DFT results

compound; space group; method; result
Au2LaGe2; I4/mmm; r2SCAN; formation energy from the elements -0.64 eV per atom
Ti2LuB6; P6/mmm; r2SCAN; "shear modulus 244.8 GPa; modulus of elasticity in tension 543 GPa"
YKTe2; R-3m; r2SCAN; formation energy from the elements -1.67 eV per atom
Au2Gd; P6/mmm; r2SCAN; "mass density 13.86 g/cc; energy above the lowest-energy combination of other phases 58 meV per atom; cohesive energy 4.42 eV per atom; DOS at EF 0.64 per eV per atom"
ordered K0.5Li0.5N3; C2/c; r2SCAN; calculated Eg (direct) 4.78 eV
ScBC3; Pbam; PBE; "mass density 3.43 g/cc; cohesive energy 7.06 eV per atom; DOS at EF 0.15 per eV per atom"
dinickel silicide; P6422; a learned potential, which relaxed it where DFT didn't; "MLIP-relaxed volume 10.71 Å³ per atom; formation energy (MLIP relaxation, no DFT) -0.405 eV per atom; distance to the convex hull for the structure optimised solely with a machine-learnt potential 146 meV per atom"
HfOsSi; P-62m; LDA; volume 15.7 Å³ per atom